DFT results

According to HSE06, Li$_{3}$BS$_{3}$ (Pnma, No. 62) has an ε$_{∞}$ of 3.52, a real part of the refractive index of 1.88, a birefringence δ of 0.207, a reflectance in the transparent region below the gap of 0.093 and an α$_{e}$ of 13.8 Å³ per formula unit.

At the HSE06 + spin-orbit coupling level, conduction electrons in InAsS$_{4}$ (I-4, No. 82) shows a Seebeck coefficient (1e+18 cm⁻³ doping, 300 K) of -465 μV/K, a Seebeck coefficient (1e+19 cm⁻³ doping, 300 K) of -271 μV/K, a Seebeck coefficient (1e+20 cm⁻³ doping, 300 K) of -104 μV/K and a Seebeck coefficient (1e+21 cm⁻³ doping, 300 K) of -32 μV/K.